Simulation summary

r2SCAN+rVV10 run on Zn2GaPN4 (I-4) finished: average volume per atom = 10.5 Å^3/atom
r2SCAN+rVV10 run on Tl2HfO3 (P21), (100) surface finished: surface energy per unit area = 0.42 J/m2
r2SCAN run on Mg8TiHg7 (R3m, no. 160) finished: average volume per atom = 20.3 Å^3/atom
r2SCAN run on YMnGe (P4/nmm) finished: bulk modulus = 84 GPa
r2SCAN run on ZnAl (R-3m, no. 166) finished: enthalpy of formation = 0.03 eV per atom
r2SCAN+U run on Mg2HfV2O6 (Pnma, no. 62) finished: shear modulus G = 95 GPa, Young modulus = 237 GPa
r2SCAN run on Lu2NiGe6 (C2/m), (001) surface, no spin finished: WF = 4.98 eV
r2SCAN run on B2 YPd(211) surface finished: surface energy per unit area = 1.18 J/m2
HSE06+D3 run on LiCd5InS7 (Pm, no. 6) finished: calculated energy gap = 2.20 eV
r2SCAN+rVV10 run on CuBS2(010) surface (Pca2_1, no. 29) finished: ionization potential = 5.59 eV
HSE06 run on AgScS2 (P3m1, no. 156) finished: calculated smallest valence-to-conduction band separation at the same k-point = 3.09 eV, calculated band-gap energy (incl. SOC) = 2.54 eV
r2SCAN+rVV10 run on AlGeTe (R-3m, no. 166) finished: bulk modulus = 32 GPa
r2SCAN+rVV10 run on ordered GeTe0.25Se0.75 (P6_3mc, no. 186) finished: net magnetization = 0.00 μB per atom
r2SCAN+U run on PbNiV2O8 (C2/m) finished: shear modulus G = 46 GPa, Young modulus = 117 GPa
r2SCAN run on Cs2Ga2O(BO3)2 (C222_1, no. 20) finished: density = 3.57 g cm⁻³, decomposition energy (negative if stable) = 37 meV/atom, cohesive energy per atom = 5.32 eV per atom
r2SCAN run on BaLa2NiO5 (I4/mcm) finished: net magnetization = 0.00 μB per atom
r2SCAN run on Ba2Au2Ge (Immm, no. 71) finished: shear modulus G = 14 GPa, Young modulus = 39 GPa
r2SCAN run on Ta10PdAu9N8 (Pmm2, no. 25) finished: net magnetization = 0.00 μB per atom
r2SCAN+U run on vanadium(II) phosphate (V3(PO4)2) (P2_1/c, no. 14) finished: average volume per atom = 11.6 Å^3/atom
r2SCAN run on CsB4O6 (P-3, no. 147) finished: net magnetization = 0.00 μB per atom
HSE06 run on K2LiAlAs2 (P-4m2, no. 115) finished: calculated energy gap = 1.21 eV
r2SCAN run on MoNi20Zn2B6(111) surface (F-43m, no. 216) finished: r2SCAN molecular adsorption energy of H2O = -0.58 eV
r2SCAN run on Ni3Ga2Al (Cmmm, no. 65) finished: density = 8.00 g cm⁻³, decomposition energy (negative if stable) = 25 meV/atom, cohesive energy per atom = 4.34 eV per atom, DOS(E_F) = 0.39 per eV per atom
r2SCAN+rVV10 run on titanium(IV) telluride (TiTe2) (P-3c1, no. 165) finished: net magnetization = 0.00 μB per atom
r2SCAN run on MnFeCo6 (Amm2, no. 38) finished: maximum local magnetic moment = 3.37 Bohr magnetons, saturation magnetization = 2.27 T, abs((N_↑ − N_↓)/(N_↑ + N_↓)) at E_F = 59 %, magnetic energy difference ΔE = E_other − E_FM (lowest-energy other order) = 140 meV per magnetic atom
RPA, on RPBE's structures run on NbZn2Al (P3m1), (0001) surface finished: RPA adsorption energy of CO = -0.80 eV
r2SCAN run on Sc3N2S (P6_3/mmc, no. 194) finished: bulk modulus = 166 GPa
r2SCAN run on Ba3Ru2O7 (I4/mmm) finished: bulk modulus = 135 GPa
PBEsol run on MnP-type NiSi (Pnma) finished: enthalpy of formation = -0.59 eV per atom; vs expt.: formation enthalpy = -89.6 kJ/mol (298 K)
r2SCAN run on NbSiO4 (I4_1/amd, no. 141) finished: bulk modulus = 218 GPa
r2SCAN run on AcAgO3 (Pnma, no. 62) finished: net magnetization = 0.00 μB per atom
r2SCAN+rVV10 run on ordered In0.25Ga0.5Al0.25Te (P3m1, no. 156) finished: bulk modulus = 25 GPa